Simulation summary

When a Be–H defect pair (Be_B–H_i) in hexagonal BN (defect charge 0, lattice constants taken from experiment) is calculated with r²SCAN (remark: such values missed their lab check, which had only other elements), the ΔEB(B 1s) relative to the perfect crystal (initial state, mean of 2 atoms 2.2 Å from the defect centre) is 0.52 eV, the ΔEB(B 1s) relative to the perfect crystal (initial state, mean of 2 atoms 2.6 Å from the defect centre) is -0.39 eV, the initial-state B 1s core-level binding energy shift relative to the pristine crystal, averaged over 2 atoms at 3.1 Å from the defect center (lower value of 2 inequivalent site types at that distance) is -0.53 eV and the B 1s BE(defective) − BE(pristine), initial state only, single atom, higher-valued of 2 kinds of site at 3.1 Å from the defect centre is 0.20 eV.